Calculated properties

formula  space group  case  theory  remark  result
InCl  Cmcm  +1.5% biaxial strain in the (001) plane  DD-RSH-CAM  -  theoretical smallest direct gap 2.216 eV
Hf₂S₄Se₆Sn₃  P3m1  -  HSE06+D3(BJ)  -  formation energy -0.97 eV per atom
zincblende GaN  -  -3% (110) biaxial strain, out-of-plane dimension fixed  PET-MAD-S 1.6 (machine-learned potential)  -  energy relative to the unstrained cell 31.77 meV/atom; mean in-plane stress, positive in tension -15.91 GPa
As₄BeCdSn₂  I4̄  -  r2SCAN  -  density 5.430 g/cm³; mean distance to the nearest neighbour 2.421 Å; lattice constant a 5.846 Å; lattice constant c 11.79 Å; mean distance from the Sn site to its 4 nearest neighbours 2.630 Å
B₂BaO₆Pb  R3̄  -  PBEsol  -  mean electron effective mass 0.83 electron masses
In2GaAlSb4  I-4  -  MS-B86bl  -  theoretical smallest direct gap 0.224 eV
Pb₃S₄Sn  R3̄m  (0001)-plane biaxial strain: +1.2%  HISS  -  theoretical band gap 0.53 eV
CaRhSi₃  I4mm  -  PBEsol  without LO-TO splitting  highest zone-center phonon frequency 374 cm⁻¹